Simulation summary

r²SCAN run on armstrongite (CaZrSi6O15·2H2O) finished: density of states effective mass for electrons = 2.1 m0, NC (300 K) = 7.4e+19 cm⁻³, energy of the next conduction band above the lowest one = 0.07 eV, valence-band hole effective mass = 8.2 m0, mdh* = 9.7 m0, hole effective density of states (Nv) at 300 K = 7.6e+20 cm⁻³
r²SCAN run on Ba-Mg-Ga-Sn compound Ba2Mg3GaSn4 (space group P-4m2, no. 115) finished: shortest Mg–Sn bond length = 2.82 Å, shortest Ga–Sn bond length = 2.90 Å, shortest Ba–Sn bond length = 3.77 Å
r²SCAN run on scandium tantalum oxide Sc3TaO7 (space group C2221, no. 20) finished: electron effective mass = 2.00 m0
r²SCAN run on potassium ditellurite (K2Te2O5) (space group P21/c, no. 14) finished: shear modulus μ = 17.4 GPa, modulus of elasticity in tension = 44.2 GPa, Poisson's ratio = 0.27, calculated density = 4.24 g/cc, incompressibility K = 31.7 GPa, Ranganathan–Ostoja-Starzewski anisotropy index = 0.29